Calculated properties

Task: estimate the MACE-MPA-0 (machine-learned potential) result for C2 Ge1 Si3 in P3m1, No. 156.
Answer: lowest Γ-point phonon frequency excluding acoustic modes (imaginary reported as negative) 40.99 cm-1

Task: estimate the PBE result for TiSiO4 in Cmmm (+0.5% biaxial strain in the (010) plane).
Answer: lowest Γ-point phonon frequency excluding acoustic modes (imaginary reported as negative) -85.72 cm-1

Q: What does PBEsol give for L21 VCo₂Al?
A: The lowest Γ-point phonon frequency excluding acoustic modes (imaginary reported as negative) is 228.3 cm-1.

Task: estimate the PBEsol result for Al4PAs2Sb in P3m1.
Answer: lowest Γ-point phonon frequency excluding acoustic modes (imaginary reported as negative) 44.59 cm-1

Q: What does PET-OMAD-S (machine-learned potential) give for Mo1 Si6 W2 in C222, No. 21 (under biaxial strain of +3% in the (001) plane)?
A: The lowest Γ-point phonon frequency excluding acoustic modes (imaginary reported as negative) is 138.4 cm-1.

Task: estimate the PET-OMat-S (machine-learned potential) result for TiCrN2 in P3m1.
Answer: lowest Γ-point phonon frequency excluding acoustic modes (imaginary reported as negative) 140.1 cm-1

Task: estimate the SevenNet-0 (machine-learned potential) result for Hf1 Mg2 O6 Si1 in R3, No. 146.
Answer: lowest Γ-point phonon frequency excluding acoustic modes (imaginary reported as negative) 165.4 cm-1

Q: What does LDA give for TaTiSi2 in Cmmm (+1.6% biaxial strain in the (010) plane)?
A: The lowest Γ-point phonon frequency excluding acoustic modes (imaginary reported as negative) is 38.37 cm-1.

Task: estimate the LDA result for Ge1 Si1 in P3̄m1, No. 164.
Answer: lowest Γ-point phonon frequency excluding acoustic modes (imaginary reported as negative) 72.67 cm-1

Task: estimate the PET-OMAD-S (machine-learned potential) result for B4 Nb1 Sc1 in P6/mmm, No. 191.
Answer: lowest Γ-point phonon frequency excluding acoustic modes (imaginary reported as negative) 234.3 cm-1

Q: What does AM05 give for B6 Ba1 in Pm3̄m, No. 221 (+3% (111) biaxial strain, out-of-plane dimension fixed)?
A: The lowest Γ-point phonon frequency excluding acoustic modes (imaginary reported as negative) is 149.5 cm-1.

Q: What does PBE+D3 give for Bi3Te2S in P-3m1 (-2.4% biaxial strain in the (0001) plane)?
A: The lowest Γ-point phonon frequency excluding acoustic modes (imaginary reported as negative) is 17.07 cm-1.